Computed values

Compound, Case, Functional, Remark, Elastic constant C11 [GPa], Elastic constant C12 [GPa], Elastic constant C13 [GPa], Elastic constant C33 [GPa], Elastic constant C44 [GPa]
wurtzite GaN co-doped with Mg (4.17% of cation sites) and Ge (4.17% of cation sites), "no applied stress, one SQS realization with cell contents Ga44Mg2Ge2N48, uniformly poled (one domain)", HSE06, not checked against measurements, 360, 131, 96, 390, 98